Calculated properties

[r2SCAN] SiC [P6_3mc], chromium on the silicon sublattice at the Si core of a basal 90° Shockley partial, 4H polytype, Burgers vector 1/3⟨1-100⟩, line along ⟨11-20⟩, glide plane (0001), core structure: glide set, with the double-period reconstruction, one defect per 12.3 Å of line (remark: this method missed its lab check in Si): E_b to the dislocation (q = 0, E_b > 0 attractive) = 0.62 eV, E_b to the dislocation (q = +1, E_b > 0 attractive) = 1.62 eV, E_b to the dislocation (q = -1, E_b > 0 attractive) = 1.25 eV
[HSE06 on r²SCAN geometries] Si [Fd-3m], Mn on an interstitial site at the 90° Lomer dislocation, Burgers vector 1/2⟨110⟩, line along ⟨110⟩, glide plane (001), core structure: 5/7 ring, one defect per 15.4 Å of line (remark: the same calculation in r2SCAN missed its lab check; may be much too strong, as the cell's other dislocations add to the shear; the crystal between the cell's cores is strongly sheared): defect–dislocation interaction energy at E_F = E_g/2 above the VBM, attraction counted as positive, charge 0 at the core and +1 in bulk = 0.64 eV, E_b to the dislocation (q = +1, E_b > 0 attractive) = 0.59 eV, E_b to the dislocation (q = 0, E_b > 0 attractive) = 1.06 eV